According to DFT (r2SCAN), a 2D form of WSe2 has an E_vac − E_CBM of 3.69 eV. According to DFT (PBEsol), a 2D form of MoTe2 has an E_vac − E_CBM of 3.67 eV.